compound & space group & case & functional & remark & E_surf [J/m²] \\
\hline
Nb₅Cr₄Fe & P4/mmm, tetragonal & (1 1 0) facet, 6.5 Å thick & hybrid DFT (HSE06) & doubtful: it includes the strain energy of another functional's geometry & 1.94 \\
Au₂Cu₂Sn & P4/mbm, tetragonal & (1 0 0) facet, 10.4 Å thick & hybrid DFT (HSE06) & doubtful: it includes the strain energy of another functional's geometry & 0.93 \\
BaPdInSn₂ & I4mm, tetragonal & (1 0 0) facet, 7.3 Å thick & DFT (PBEsol) & - & 0.75 \\
Sr₂MnO₃F & P4/nmm, tetragonal & (1 0 0) facet, 9.5 Å thick & optB88-vdW & not the ground state; doubtful: it includes the strain energy of another functional's geometry & 1.08 \\
CdHg₂S₃ & Imm2, orthorhombic & (0 1 0) facet, 12.4 Å thick & vdW-DF3-opt2 & doubtful: it includes the strain energy of another functional's geometry & 0.35 \\
RbHg₂InTe₄ & I222, orthorhombic & (0 1 0) facet, 4.4 Å thick & DFT (PBEsol) & - & 0.12 \\
Ir₃Co₄Pt & P4mm, tetragonal & (1 1 0) facet, 7.5 Å thick & hybrid DFT (HSE06) & doubtful: it includes the strain energy of another functional's geometry & 2.32 \\
Mg₂La₃Au₃Sn & Amm2, orthorhombic & (0 1 0) facet, 13.1 Å thick & r2SCAN+SOC & doubtful: it includes the strain energy of another functional's geometry & 1.18 \\
LaBiTe & Pnma, orthorhombic & (1 0 0) facet, 4.0 Å thick & DFT (r2SCAN) & - & 0.89 \\
rock-salt thorium nitride & Fm3̄m, cubic & (0 0 1) facet, 7.7 Å thick & DFT (PBEsol) & - & 1.36 \\
Mg₂La₃Pt₂AuIn & Amm2, orthorhombic & (0 1 0) facet, 13.2 Å thick & r2SCAN+SOC & doubtful: it includes the strain energy of another functional's geometry & 1.16 \\
Ti₆C₂O & P4₂/mnm, tetragonal & (0 0 1) facet, 4.6 Å thick & HSEsol & doubtful: it includes the strain energy of another functional's geometry & 3.47 \\
Ga2Al3AsSb4 & Cm & (010) surface, 6.4 Å film & DFT (PBEsol) & - & 0.64 \\
HfNb₂Mo₈ & C2/m, monoclinic & (0 0 1) facet, 6.9 Å thick & DFT (r2SCAN) & - & 3.19 \\
Cs₂AgCl₇ & I4/mmm, tetragonal & (0 1 0) facet, 11.3 Å thick & DFT (PBEsol) & - & 0.10 \\
CoSi (cobalt monosilicide) & Pnma, orthorhombic & (1 0 0) facet, 7.9 Å thick & hybrid DFT (HSE06) & doubtful: it includes the strain energy of another functional's geometry & 2.30 \\